[HSE06 on r2SCAN geometries] amorphous InGaZnO4 of low density (4.75 g/cm³), O atom (bonded to 1 In, 1 Ga and 1 Zn; 3.81 Å from the defect) at an O vacancy (charge 0; the missing O was bonded to 3 In; nearest metals In at 1.9 Å, In at 2.0 Å, In at 3.0 Å, Zn at 3.3 Å and In at 3.6 Å) (remark: such values missed their lab check; a learned potential made the glass): ¹⁷O quadrupolar coupling constant C_Q = 5.17 MHz
[PBEsol ΔSCF on r2SCAN+rVV10 geometries] Si3N4 (amorphous, 4.3 NH2 + 4.3 NH per nm²), O atom (in CH3O3S; bonded to S, and to Si of the surface) of reacted MeSO3H (split into CH3O3S (on Si) and H (on N)), coverage 0.86 × 10¹⁴ cm⁻² (remark: not checked against measurements; one small patch, and a learned potential made the glass; the surface is metastable, as it has a lower form; other products may be lower): O 1s CLS w.r.t. the S-bound O site of gas-phase MsOH = -1.12 eV